DFT-PBEsol predicts that a single Au adatom on the Mo(100) surface has a minimum adatom–Mo distance at the TS of the lowest-barrier hop of 2.63 Å, a height above the topmost atom of the clean surface at the saddle point of the lowest-barrier hop of 1.99 Å, a net atomic charge from Bader analysis at the saddle of the easiest hop of -0.58 e and an adatom local spin magnetic moment, magnitude, by Hirshfeld analysis at the saddle of the minimum-barrier hop of 0.00 μ_B.